Simulation summary

Q: What does r2SCAN give for Sc3Ga (Immm)?
A: The worst-axis ρ_0λ is 18.6 ×10⁻¹⁶ Ω m².

Q: What does r2SCAN give for FePd3Cu2 (P4/mmm)?
A: The worst-axis ρ_0λ is 16.3 ×10⁻¹⁶ Ω m² and the spin polarization of the current is 59 %.

Q: What does r2SCAN give for Zr2Co3Zn (R-3m)?
A: The worst-axis ρ_0λ is 12.6 ×10⁻¹⁶ Ω m² and the spin polarization of the current is 27 %.

Q: What does r2SCAN give for Ca2NiP (Amm2)?
A: The worst-axis ρ_0λ is 32.3 ×10⁻¹⁶ Ω m² and the spin polarization of the current is 2 %.

Task: estimate the r2SCAN result for Mn2FeIr (I-4m2).
Answer: worst-axis ρ_0λ 18.8 ×10⁻¹⁶ Ω m² and spin polarization of the current 43 %

Q: What does r2SCAN give for LaIr2AlB (Cmcm)?
A: The worst-axis ρ_0λ is 33.3 ×10⁻¹⁶ Ω m².

Q: What does r2SCAN give for Ni3Cu (I4/mmm)?
A: The worst-axis ρ_0λ is 8.97 ×10⁻¹⁶ Ω m² and the spin polarization of the current is 46 %.

Q: What does r2SCAN give for Y6Ru2Ga (Immm)?
A: The worst-axis ρ_0λ is 40.3 ×10⁻¹⁶ Ω m².

Q: What does r2SCAN give for YMg4Au (P-62m)?
A: The worst-axis ρ_0λ is 26.5 ×10⁻¹⁶ Ω m².

Task: estimate the r2SCAN result for YNiSn (P-62m).
Answer: worst-axis ρ_0λ 39.1 ×10⁻¹⁶ Ω m²

Q: What does r2SCAN give for TiNb3Mo4 (Pmmm)?
A: The worst-axis ρ_0λ is 8.38 ×10⁻¹⁶ Ω m².

Q: What does r²SCAN+rVV10 give for NbTeSe4 (C2/c)?
A: The worst-axis ρ_0λ is 100 ×10⁻¹⁶ Ω m².

Task: estimate the r2SCAN result for LaY3In4 (Pmma).
Answer: worst-axis ρ_0λ 36.9 ×10⁻¹⁶ Ω m² and spin polarization of the current -7 %

Q: What does r2SCAN give for Fe2Ni6Cu (C2/m)?
A: The worst-axis ρ_0λ is 10.8 ×10⁻¹⁶ Ω m² and the spin polarization of the current is 79 %.

Task: estimate the r²SCAN+rVV10 result for Ta2CSe2 (R-3m).
Answer: worst-axis ρ_0λ 272 ×10⁻¹⁶ Ω m²

Task: estimate the r2SCAN result for BaCu5GaP2 (P4/mmm).
Answer: worst-axis ρ_0λ 27.7 ×10⁻¹⁶ Ω m²